Computed values

Compound	Symmetry	Functional	Remark	Result
rhombohedral CaMgSbCl	R-3m	r2SCAN+D3(BJ)	-	hole effective mass mh* harmonically averaged over directions 0.459 m_e
monoclinic Sr2LaSbO6	C2/m	DFT (PBEsol)	-	hole effective mass mh* harmonically averaged over directions 1.729 m_e; Hill shear modulus 41.39 GPa; E_VRH 112.2 GPa; Voigt-Reuss-Hill Poisson ratio ν_VRH 0.355; speed of sound (longitudinal, polycrystalline) 5.604 km s⁻¹
orthorhombic CsNaLi4AsP	Pmm2	r2SCAN+rVV10	doubtful	hole effective mass mh* harmonically averaged over directions 0.490 m_e
monoclinic NaAgGa2S2Te2	C2	DFT (PBEsol)	-	hole effective mass mh* harmonically averaged over directions 0.298 m_e
triclinic LiCuGa2Se3S	P1	HSEsol	-	hole effective mass mh* harmonically averaged over directions 0.456 m_e; Hill shear modulus 26.97 GPa; E_VRH 70.16 GPa; largest normal-mode wavenumber at the simulation cell's Brillouin-zone center 407.6 1/cm; ΔH_mix relative to LiCuGa2Se4 (I-4) and LiCuGa2S4 (I-4) 3.179 meV per atom; Voigt-Reuss-Hill Poisson ratio ν_VRH 0.300
monoclinic Cs2Al2Se3S	Pm	r2SCAN+D4	doubtful	hole effective mass mh* harmonically averaged over directions 3.048 m_e
monoclinic Cs2Au2Zn2TeSe3	Cm	BEEF-vdW	-	hole effective mass mh* harmonically averaged over directions 0.740 m_e; ΔH_mix relative to CsAuZnSe2 (Cmme) and CsAuZnTe2 (Cmme) 3.710 meV per atom
orthorhombic Be3HgS2Se2	Fmm2	DFT (PBEsol)	-	hole effective mass mh* harmonically averaged over directions 0.326 m_e; Hill shear modulus 40.79 GPa; E_VRH 104.2 GPa; largest normal-mode wavenumber at the simulation cell's Brillouin-zone center 564.7 1/cm; ΔH_mix relative to Be2SSe (P-4m2) and Hg2SSe (P-4m2) 52.27 meV per atom; Voigt-Reuss-Hill Poisson ratio ν_VRH 0.278
HgGaBr4	P-1	r2SCAN+D3(BJ)	-	hole effective mass mh* harmonically averaged over directions 1.251 m_e
tetragonal AgHg2GaS4	I-42m	r2SCAN+D3(BJ)	-	hole effective mass mh* harmonically averaged over directions 0.303 m_e; largest normal-mode wavenumber at the simulation cell's Brillouin-zone center 340.4 1/cm
orthorhombic Cd2Zn2STe3	Amm2	r2SCAN meta-GGA	-	hole effective mass mh* harmonically averaged over directions 0.241 m_e
monoclinic KNa2H3F6	C2/m	r2SCAN meta-GGA	doubtful	hole effective mass mh* harmonically averaged over directions 2.941 m_e